compound & space group & system & functional & result \\
\hline
Sc4Ga4Ti7GeNb4Sb4O48 & Cm & - & r²SCAN & atomic volume 11.0 Å³ per atom \\
MgCu5Ge2O8 & C2/m, monoclinic & - & r²SCAN & shear modulus G 55 GPa; elastic modulus (E) 147 GPa \\
SnZn2P2Te & I-4m2, tetragonal & - & HSE06 & theoretical Eg (direct) 1.32 eV \\
RhZrY & Pnma, orthorhombic & spin-orbit: if heavy & r²SCAN & minimum over directions of the phonon-limited resistivity ρ at 300 K (r2SCAN, with SOC correction if any) 56.26 μΩ cm; resistivity anisotropy ρ_max/ρ_min (r2SCAN, with any spin-orbit correction) 2.21; electrical resistivity due to phonon scattering at 77 K in the Ziman approximation, using r2SCAN with any correction for spin-orbit interaction 16.52 μΩ cm; d ln ρe-ph/dT at T = 300 K (r2SCAN, SOC-corrected where applicable) 0.350 % per K; r2SCAN Drude scattering time τ of electrons at 300 K, including any SOC correction 8.6 fs; Drude plasma energy at the r2SCAN level, with any correction for the spin-orbit interaction 2.55 eV \\
Ga3GeSbAs2 & Imm2, orthorhombic & - & r²SCAN+rVV10 & ρ 5.44 g/cc; energy above the convex hull of competing phases 47 meV/atom; E_coh 3.42 eV atom⁻¹ \\
LiGa2AlTe3 & P2/c & - & HSE06 & theoretical Eg (direct) 0.73 eV; theoretical electronic band gap Eg with SOC included 0.70 eV \\
vanadium oxytrifluoride (VOF3) & I4_1/a, tetragonal & - & DD-r²SCANH & theoretical energy band gap 7.71 eV \\
GaCs3O3 & P2_1/c, monoclinic & (110) slab & r²SCAN & surface energy γ 0.28 J/m^2 \\
Cu3As & Pmmn & - & r²SCAN, Reuss's bound at 300 K & Reuss bulk modulus KR at 300 K (r2SCAN) 116.4 GPa \\
Sc2YP2S & Immm, orthorhombic & (150) slab & PBEsol & work function φ 3.30 eV \\
Ti9Sc8ZnN18 & R-3m, rhombohedral & - & r²SCAN & smallest eigenvalue of the plasma frequency tensor 3.28 eV; ratio of the second-largest to the largest principal plasma energy 1; solar absorptance of a flat surface 49 %; daylight transmittance at a film thickness of 10 nm 68 %; plasmonic figure of merit −ε′/ε″ at 633 nm 0.00; reflectance R at λ = 633 nm 18 % \\
MnZrB4 & P6/mmm, hexagonal & - & r²SCAN & maximum local magnetic moment 2.90 μ_B; magnetic polarization J 0.00 T; spin polarization ratio at the Fermi energy (absolute value) 0.00 %; energy gain of the FM state over the most stable alternative spin configuration -19 meV per magnetic atom \\
VNi13O16 & P4/mmm, tetragonal & - & r²SCAN+U & shear modulus G 88 GPa; elastic modulus (E) 227 GPa \\
Sc3ZrN4 & Pm-3m & spin-orbit: if heavy & r²SCAN & minimum over directions of the phonon-limited resistivity ρ at 300 K (r2SCAN, with SOC correction if any) 11.78 μΩ cm; resistivity anisotropy ρ_max/ρ_min (r2SCAN, with any spin-orbit correction) 1.00; phonon-limited electrical resistivity at 77 K from the Ziman formula 0.46 μΩ cm; d ln ρe-ph/dT at T = 300 K (r2SCAN, SOC-corrected where applicable) 0.521 % per K; r2SCAN Drude scattering time τ of electrons at 300 K, including any SOC correction 16.9 fs; Drude plasma energy at the r2SCAN level, with any correction for the spin-orbit interaction 4.96 eV \\
Si3Te5Se & P2_1/c, monoclinic & temperature: 300 & r²SCAN & c-axis phonon thermal conductivity κph at T = 300 K (Boltzmann transport equation, r²SCAN meta-GGA) 0.71 W m⁻¹ K⁻¹ \\
Sc2SnS4 & Pnma & (100) surface & r²SCAN & surface energy γ 0.33 J/m^2 \\